First-principles data

A surface O atom (bonded to 3 Zn, and to Ga of the adsorbate; 1.6 Å below the adsorbate-free surface's top heavy atom) beside intact adsorbed GaEt3 on bare amorphous InGaZnO4 (coverage 0.86 per nm²) was studied in r²SCAN+rVV10 (remark: one small patch, and a learned potential made the glass; partly dissociated, with a bond stretched by over 18%; at best metastable, as a reacted form is lower), where its min. O-Zn bond distance equals 1.96 angstrom, its longest O-Zn bond distance equals 2.10 angstrom and its O–Ga(ads) bond length equals 1.94 angstrom.
Within r²SCAN+rVV10, a surface O atom (bonded to 2 Zn, and to Hf of the adsorbate; 0.6 Å above the adsorbate-free surface's top heavy atom) beside the adsorbed product of the step Hf(NEtMe)4 → Hf(NEtMe)3* + NEtMe* on adsorbate-free wurtzite-type ZnO(10-10) (coverage 0.75 × 10¹⁴ cm⁻²) (remark: the product may have lower forms) is found to have a min. O-Zn bond distance of 2.04 angstrom, a longest O-Zn bond distance of 2.11 angstrom and an O–Hf(ads) bond length of 1.96 angstrom.